First-principles data

With GGA-PBE, we obtain for ScBC3 in Pmc21 a magnetic moment of 0.00 μ_B/atom.

Calculations on Au2AsS2 in P-1, No. 2 with r2SCAN+rVV10 yield a magnetic moment of 0.00 μ_B/atom.

Calculations on CuCoMnO4 in Imma, No. 74 with r2SCAN+U yield a magnetic moment of 0.43 μ_B/atom.

Calculations on Cu3Mo4Te8Br3 in R3, No. 146 with r²SCAN yield a magnetic moment of 0.00 μ_B/atom.

With r2SCAN+rVV10, we obtain for CsV2OS2 in P4/mmm, No. 123 a magnetic moment of 0.00 μ_B/atom.

Calculations on Li3FeNbO5 in P1, No. 1 with r2SCAN+U yield a magnetic moment of 0.00 μ_B/atom.

Calculations on Fe2OBr in P4/mmm with r2SCAN+rVV10 yield a magnetic moment of 0.00 μ_B/atom.

Calculations on RhBe3 in P6_3/mmc, No. 194 with GGA-PBE yield a magnetic moment of 0.00 μ_B/atom.

With r²SCAN, we obtain for Ca2Rh2Be in C2/c, No. 15 a magnetic moment of 0.00 μ_B/atom.

Calculations on AgTaO3 in F-43m, No. 216 with r²SCAN yield a magnetic moment of 0.00 μ_B/atom.

With GGA-PBE, we obtain for Ti2BO4 in Fd-3m a magnetic moment of 0.00 μ_B/atom.

With r²SCAN, we obtain for LaIr4Sn12 in Im-3, No. 204 a magnetic moment of 0.00 μ_B/atom.

With r2SCAN+rVV10, we obtain for K2SeBr6 in Fm-3m, No. 225 a magnetic moment of 0.00 μ_B/atom.

Calculations on half-Heusler ScNiSb in F-43m, No. 216 with r2SCAN+rVV10 yield a magnetic moment of 0.00 μ_B/atom.

With r²SCAN, we obtain for ZrNb3 in P4/nmm, No. 129 a magnetic moment of 0.00 μ_B/atom.

With r²SCAN, we obtain for MoAl5BC3 in P3m1 a magnetic moment of 0.00 μ_B/atom.

With r²SCAN, we obtain for Y3Pt2Sn3 in Cmcm, No. 63 a magnetic moment of 0.00 μ_B/atom.

Calculations on RbLi2As in Pmmn, No. 59 with r2SCAN+rVV10 yield a magnetic moment of 0.00 μ_B/atom.

With GGA-PBE, we obtain for ThUOs2B6 in P-6m2, No. 187 a magnetic moment of 0.00 μ_B/atom.

Calculations on CaAlSi in P21/c with r²SCAN yield a magnetic moment of 0.00 μ_B/atom.

With r²SCAN, we obtain for monoclinic TaNi3 a magnetic moment of 0.00 μ_B/atom.

With r2SCAN+rVV10, we obtain for BiCoO3 in R-3, No. 148 a magnetic moment of 0.00 μ_B/atom.

With r²SCAN, we obtain for Mn3Co6Ge2Si in Immm, No. 71 a magnetic moment of 1.25 μ_B/atom.

With r²SCAN, we obtain for LaIrIn in P-62m, No. 189 a magnetic moment of 0.00 μ_B/atom.